{"compound": "CuAu-type GaInAs2", "system": "substitutional Si on the Ga site paired with an As vacancy, In and Ga in alternate (001) planes (the real alloy is mostly random), charge 0, atom: As with 1 Si at 2.47 Å, 1 Ga at 2.49 Å and 2 In at 2.63 to 2.64 Å, 2.5 Å from the defect", "method": "r2SCAN ΔSCF", "remark": "such values missed their lab check; one k-point can split like atoms by about 0.3 eV", "core-level As 3d binding-energy shift (relative to the perfect crystal) [eV]": 0.05, "initial-state part of the As 3d shift (relative to the perfect crystal) [eV]": 0.10, "final-state (screening) part of the As 3d shift (relative to the perfect crystal) [eV]": -0.05}